{"compound": "Ca-Pt-Ag-Ga compound Ca2Pt3AgGa4", "space_group": "P-4m2", "method": "r2SCAN meta-GGA", "number of electrons in occupied 5d states per Pt atom": 9.1, "mean energy of the filled platinum 5d states measured from the Fermi level [eV]": -3.60, "number of electrons in occupied 4d states per Ag atom": 9.7, "mean energy of the filled silver 4d states measured from the Fermi level [eV]": -5.57, "number of electrons in occupied 4s states per Ga atom": 1.3, "mean energy of the filled gallium 4s states measured from the Fermi level [eV]": -6.78}
{"compound": "Hf-Ti-In compound Hf4Ti2In3", "space_group": "C2/m", "method": "r2SCAN meta-GGA", "number of electrons in occupied 5d states per Hf atom": 3.1, "mean energy of the filled hafnium 5d states measured from the Fermi level [eV]": -1.57, "number of electrons in occupied 3d states per Ti atom": 2.8, "mean energy of the filled titanium 3d states measured from the Fermi level [eV]": -1.12, "number of electrons in occupied 5s states per In atom": 1.1, "mean energy of the filled indium 5s states measured from the Fermi level [eV]": -6.20}
{"compound": "C5H10Cl2O2", "space_group": "Cc", "method": "r2SCAN+rVV10", "number of electrons in occupied 2p states per C atom": 2.8, "DOS-weighted average of E − E_VBM over occupied C 2p states [eV]": -4.56, "number of electrons in occupied 1s states per H atom": 0.7, "DOS-weighted average of E − E_VBM over occupied H 1s states [eV]": -5.34, "number of electrons in occupied 2p states per O atom": 4.8, "DOS-weighted average of E − E_VBM over occupied O 2p states [eV]": -3.39}
{"compound": "Nb2GaN (niobium gallium nitride)", "space_group": "P63/mmc", "method": "r2SCAN meta-GGA", "number of electrons in occupied 2p states per N atom": 4.0, "mean energy of the filled nitrogen 2p states measured from the Fermi level [eV]": -6.04}
{"compound": "La2Cu2AsO2S", "space_group": "P4mm", "method": "r2SCAN meta-GGA", "number of electrons in occupied 4s states per As atom": 1.7, "mean energy of the filled arsenic 4s states measured from the Fermi level [eV]": -10.94, "number of electrons in occupied 4p states per As atom": 4.0, "mean energy of the filled arsenic 4p states measured from the Fermi level [eV]": -2.69, "number of electrons in occupied 2p states per O atom": 4.6, "mean energy of the filled oxygen 2p states measured from the Fermi level [eV]": -3.52}
{"compound": "Ac2In(SH)S4", "space_group": "Cmc21", "method": "r2SCAN meta-GGA", "number of electrons in occupied 1s states per H atom": 0.5, "DOS-weighted average of E − E_VBM over occupied H 1s states [eV]": -5.21, "number of electrons in occupied 3p states per S atom": 4.6, "DOS-weighted average of E − E_VBM over occupied S 3p states [eV]": -1.93}
{"compound": "Zn-Ga compound Zn7Ga3", "space_group": "C2/m", "method": "r2SCAN meta-GGA", "number of electrons in occupied 3d states per Zn atom": 10, "mean energy of the filled zinc 3d states measured from the Fermi level [eV]": -7.90, "number of electrons in occupied 4s states per Ga atom": 1.6, "mean energy of the filled gallium 4s states measured from the Fermi level [eV]": -6.60, "number of electrons in occupied 4p states per Ga atom": 3.1, "mean energy of the filled gallium 4p states measured from the Fermi level [eV]": -3.87}
{"compound": "BiMgRh2O6", "space_group": "R3", "method": "r2SCAN meta-GGA", "number of electrons in occupied 2p states per O atom": 5.0, "mean energy of the filled oxygen 2p states measured from the Fermi level [eV]": -4.42}